DFT results

Q: What does PBEsol give for cubic F₂Sr (Fm-3m)?
A: The formation energy from the elements is -3.96 eV per atom.
Experiment gives it a formation enthalpy of -289 kcal/mol (298 K).

Task: estimate the LDA result for Au₂Ba₄S₈Sr (I4/mmm) (remark: doubtful: it includes the strain energy of another functional's geometry).
Answer: formation energy from the elements -1.52 eV per atom

Task: estimate the HSE06 result for Ba₂CaO₈V₂ (R-3m).
Answer: formation energy from the elements -2.92 eV per atom

Q: What does r2SCAN give for ordered Ge₀.₅Si₀.₅O₂ (C222₁)?
A: The formation energy from the elements is -2.40 eV per atom.